DFT results

## initially bare monoclinic HfO2(-111), then modified (O replaced by 2 Br: 3.1 per nm²), recoil ejection of HfBr2 from the surface, kick along the outward normal to the group HfBr2 as a whole with ligands that it shared with its neighbours, which has 4 Hf-O and 3 Br-Hf bonds to the surface and whose Hf lies 2.50 Å below the highest atom, 1.31 nm² cell at 0 K
HSE06 on r2SCAN geometries results
remark: not checked against measurements
E$_{removal}$ (neutral HfBr$_{2}$ to infinite separation, unrelaxed): 19.01 eV